Simulation summary

PBEsol gives Zn3HfMg2 (P4/mmm) a single-crystal elastic constant C33 of 96.04 GPa, a single-crystal elastic constant C44 of 71.42 GPa, a ν (Hill average) of 0.246, a speed of sound (longitudinal, polycrystalline) of 4.393 km/s, an isotropic aggregate VS of 2.551 km/s and a Debye temperature from elastic constants of 327.3 K.
TASK gives CdRbClBr2 (P21/m) (+0.75% biaxial strain in the (001) plane) a computed VBM–CBM gap of 4.90 eV.
HSE06 gives Hf8Ir2AgAu (I4/mmm) a computed VBM–CBM gap of 0.00 eV.
r²SCAN predicts that Al2CuTa (P4/mmm) has a density of 8.444 g/cm3, an average nearest-neighbor distance of 2.730 angstrom, a lattice parameter a of 3.940 angstrom, a c of 3.782 angstrom and a ⟨d⟩ from the Al site to its 12 NNs of 2.749 angstrom.
HSE06 gives TiNb (Imma) a formation energy from the elements of 0.09 eV per atom.
GLLB-SC gives ordered GaAs0.25P0.25Sb0.5 (I-4) (+1% uniaxial strain along [100]) a computed VBM–CBM gap of 0.82 eV.
r²SCAN predicts that AgPt2B (P-3m1) (remark: without LO-TO splitting) has an ω_max(Γ) of 496 1/cm.
PET-OMat-S (machine-learned potential) predicts that InIrFeHf (F-43m) has a lowest ω_opt(Γ) (< 0 if imaginary) of 149.1 1/cm.
r2SCAN+SOC gives AgAuSc (I4mm) an average DOS within approximately ±0.2 eV of the Fermi level of 0.349 states/eV per atom and a mean Fermi speed of 5.626 10⁵ m/s.
PBEsol predicts that ZrSSe (Pnma) has a volume of 20.9 Å³ per atom.
optB86b-vdW predicts that BaIr2BAs (I4mm) has an average DOS within approximately ±0.2 eV of the Fermi level of 0.286 states/eV per atom.
LAK gives CuFeN (P4/nmm) (at 12 GPa) an average DOS within approximately ±0.2 eV of the Fermi level of 0.364 states/eV per atom, a spin polarization ratio near the Fermi energy of 9.46 % and a maximum local spin moment of 3.373 μB.
r²SCAN predicts that V2PdC (R3m) has a density of 7.803 g/cm3, an average nearest-neighbor distance of 2.176 angstrom, a lattice parameter a of 2.882 angstrom, a c of 19.55 angstrom and a ⟨d⟩ from the Pd site to its 12 NNs of 2.800 angstrom.
r2SCAN+rVV10 predicts that Sr2CAs2ClBr (Cm) (-1% uniaxial strain along [010]) has a computed VBM–CBM gap of 1.44 eV.
PBEsol gives WPt2Cu (P4/mmm) (+0.75% biaxial strain in the (100) plane) a lowest ω_opt(Γ) (< 0 if imaginary) of 98.35 1/cm.
PET-MAD-S 1.6+D3(BJ) (machine-learned potential) predicts that SiTeS4 (P2/m) has an incompressibility of 36 GPa.
PET-OMat-S (machine-learned potential) predicts that RuMn2Si (F-43m) (remark: without LO-TO splitting) has an ω_max(Γ) of 322 1/cm.
rVV10 predicts that Al7As2Sb5 (R3m) (+1% uniaxial strain along [11-20]) has a computed VBM–CBM gap of 0.24 eV.
PET-OMat-S (machine-learned potential) predicts that AlRuHf4C2 (P-6m2) has an incompressibility of 152 GPa.
r²SCAN gives Nb3VNi8 (Immm) an average distance between V and its 10 nearest neighbours of 2.528 angstrom.
PBEsol gives CuRh2Si (Fm-3m) an average DOS within approximately ±0.2 eV of the Fermi level of 0.390 states/eV per atom, a mean Fermi speed of 5.179 10⁵ m/s, a direction-averaged ωp of 5.372 eV and a direction-averaged ρλ of 11.62 10⁻¹⁶ Ω m².
DD-RSH-CAM gives ZnPbRb2F6 (Fm-3m) (on the lattice of Rb2CdZnF6) a computed direct band gap of 8.282 eV.
r²SCAN gives Ni2Co3 (R-3m) a net spin moment of 1.38 μB per atom. Experimentally, Co0.6Ni0.4 (alloy, Fm-3m) has a saturation moment per atom of 1.33 μB.
HSE06 gives AgLi3Ge2O6 (P21) a formation energy from the elements of -1.66 eV per atom.
r²SCAN predicts that AuPtCuMn (Pmmm) (on the lattice of MnIrPtAu) has an average nearest-neighbor distance of 2.766 angstrom and a ⟨d⟩ from the Cu site to its 12 NNs of 2.779 angstrom.
HSE06 predicts that Zr3Rh2AuAl3 (P-62m) has a volume of 17.5 Å³ per atom.
MACE-MPA-0 (machine-learned potential) gives Sn8Pt3Ir (Pm-3m) a Hill shear modulus of 27.06 GPa, a VRH Young's modulus of 73.46 GPa, a Γ-point frequency of the computational cell's topmost phonon branch of 154.2 1/cm, a formation energy referenced to the Fm-3m phases of PtSn2 and IrSn2 of -9.958 meV/atom, a ν (Hill average) of 0.357 and a speed of sound (longitudinal, polycrystalline) of 3.425 km/s.
PBEsol gives Al3Co4Ge (Pmmm) an average DOS within approximately ±0.4 eV of the Fermi level of 0.532 states/eV per atom, a spin polarization ratio near the Fermi energy of 24.81 %, a Hill shear modulus of 90.91 GPa, a VRH Young's modulus of 235.9 GPa, a maximum local spin moment of 0.439 μB and a ν (Hill average) of 0.298.
HSE06 predicts that CsK2RbAu2P2 (Pm) (+2% biaxial strain in the (001) plane, other dimensions held) has a computed VBM–CBM gap of 1.50 eV.
EAM (force field) predicts that hcp Au (+1% uniaxial strain along [11-20], other dimensions held) has a lowest ω_opt(Γ) (< 0 if imaginary) of 54.13 1/cm.
LDA gives CdLi2SiTe4 (I-42m) a directionally averaged hole effective mass (harmonic mean) of 0.342 m_0, a Hill shear modulus of 10.71 GPa, a VRH Young's modulus of 29.16 GPa, a single-crystal elastic constant C11 of 49.63 GPa and a single-crystal elastic constant C12 of 35.08 GPa.
HSE06 gives PtLa4 (P2/m) a lowest ω_opt(Γ) (< 0 if imaginary) of 35.91 1/cm.